Simulation summary

At the transition-state theory on r2SCAN+rVV10 level, the reaction HfCl4 → HfCl3* + Cl* at a full inhibitor layer of pyridine (bound by pyridine → C5H4N* + ½ H2; 4.7 per nm²) on bare copper(111) (1.48 nm² cell, gas at 10 Pa) (remark: not checked against measurements; the inhibitors move aside, over an unknown barrier; the product can fall back, so it assumes a further step that takes 1 s; with estimated vibrations) shows a base-10 logarithm of the per-site net rate in s⁻¹ at 150 °C, assuming no competing reactions of -16.6, a base-10 logarithm of the per-site net rate in s⁻¹ at 250 °C, assuming no competing reactions of -15.7 and a base-10 logarithm of the per-site net rate in s⁻¹ at 350 °C, assuming no competing reactions of -15.1. At the transition-state theory on r2SCAN+rVV10 level, the reaction Ru(PhEt)(Et-chd) → Ru(PhEt)* + Et-chd* (Ru(PhEt)(Et-chd) = (1-ethyl-1,4-cyclohexadiene)(ethylbenzene)ruthenium) at a full inhibitor layer of butylphosphonic acid (bound by BuPO3H2 → PC4H10O3* + ½ H2; 5.6 per nm²) on clean (100)-oriented TiN surface (1.78 nm² cell, gas at 10 Pa) (remark: not checked against measurements; a structure isn't fully relaxed; a surface atom is drawn up, over an unknown barrier; from a constrained structure, not a true saddle; its electronic state is in doubt; the final products' energy is unknown; with estimated vibrations) shows a base-10 logarithm of the per-site net rate in s⁻¹ at 150 °C, assuming no competing reactions of -125.0, a base-10 logarithm of the per-site net rate in s⁻¹ at 250 °C, assuming no competing reactions of -101.3 and a base-10 logarithm of the per-site net rate in s⁻¹ at 350 °C, assuming no competing reactions of -85.3. At the transition-state theory on rev-vdW-DF2//r2SCAN+rVV10 level, the reaction O-H* + Mo(C6H6)2 → O-Mo(C6H6)(C6H6·H)* on amorphous SiO2 with 4.1×10¹⁴ OH/cm² (1.45 nm² cell, gas at 10 Pa) (remark: this method missed its lab check on sticking probabilities; a lower path may exist; a structure isn't fully relaxed; one patch of a glass that a learned potential made; the product can fall back, so it assumes a further step that takes 1 s; the slab has a lower form) shows a base-10 logarithm of the per-site net rate in s⁻¹ at 150 °C, assuming no competing reactions of -3.7, a base-10 logarithm of the per-site net rate in s⁻¹ at 250 °C, assuming no competing reactions of -5.7, a base-10 logarithm of the per-site net rate in s⁻¹ at 350 °C, assuming no competing reactions of -7.0 and a base-10 logarithm of the per-site net rate in s⁻¹ at 450 °C, assuming no competing reactions of -8.0. At the transition-state theory on rev-vdW-DF2//r2SCAN+rVV10 level, the reaction MoCl5 → MoCl4* + Cl* at a full inhibitor layer of butanethiol (bound by BuSH → C4H9* + S* + ½ H2; 2.7 per nm²) on bare tungsten(110) (1.48 nm² cell, gas at 10 Pa) (remark: not checked against measurements; its electronic state is in doubt; the inhibitors move aside, over an unknown barrier; the product can fall back, so it assumes a further step that takes 1 s; with estimated vibrations) shows a base-10 logarithm of the per-site net rate in s⁻¹ at 250 °C, assuming no competing reactions of 1.4, a base-10 logarithm of the per-site net rate in s⁻¹ at 400 °C, assuming no competing reactions of 1.3 and a base-10 logarithm of the per-site net rate in s⁻¹ at 550 °C, assuming no competing reactions of 1.2.